Calculated properties

At the PW91 level, In (space group Pm$\bar{3}$m, cubic) shows a density of states N(E) averaged over approximately E$_{F}$ ± 0.2 eV of 0.578 states/eV per atom and an avg. Fermi velocity v$_{F}$ of 12.84 10⁵ m/s. At the DFT-r2SCAN level, a free-standing 2D crystal of MoSSe (isotropic in-plane strain of +2%) shows a directionally averaged hole effective mass (harmonic mean) of 2.058 m_0, a strain-induced change in total energy of 11.80 meV per atom and an avg. in-plane σ$_{2D}$ (tension > 0) of 2.975 N/m.